DFT results

PBEsol predicts that TiMo2Co (Imm2, #44) has a lowest optical phonon at the zone centre (negative if imaginary) of 121.6 cm⁻¹.
r2SCAN predicts that RbNaCdF6 (P312, #149) (remark: doubtful: a missing or small moment may come from starting with too little spin, or none) has a lowest optical phonon at the zone centre (negative if imaginary) of 37.12 cm⁻¹.
PBEsol gives Ir2CoNi (C2/m) a lowest optical phonon at the zone centre (negative if imaginary) of 114.0 cm⁻¹.
HSE06 predicts that Na2CuAsS4 (I-42m) has a lowest optical phonon at the zone centre (negative if imaginary) of 69.32 cm⁻¹.